{"compound": "chromium palladium telluride (CrPd5Te)", "space_group": "P4/mmm", "system": "at 8 GPa", "method": "DFT (PBEsol)", "magnetization M [μ_B/atom]": 0.0}
{"compound": "Cu2CoPbSe4", "space_group": "I-42m", "method": "DFT (PBEsol)", "magnetization M [μ_B/atom]": 0.3}
{"compound": "titanium iron rhodium germanide (TiFeRhGe)", "space_group": "F-43m", "system": "on the lattice of MnFeRhGe", "method": "DFT (PBEsol)", "magnetization M [μ_B/atom]": 0.2}
{"compound": "Fe3CoPdCu intermetallic", "space_group": "P3m1", "method": "MS-PBEl", "magnetization M [μ_B/atom]": 1.7}